Calculated properties

HSE06+D3 run on In₂TeS₄ (space group C2/m, No. 12) (remark: doubtful: the cell and its end members may not have kept one structure) finished: mixing energy relative to In₂Te₅ and In₂S₅ in the C2/m structure = -156.5 meV/atom